Crystal  Symmetry  Method  Largest long-lived d-shell local moment in the paramagnetic state [μ_B]  Maximum short-time (τ = 0) d-shell moment [μ_B]
ScCuF6  R-3m  PBEsol+DMFT  1.779  1.831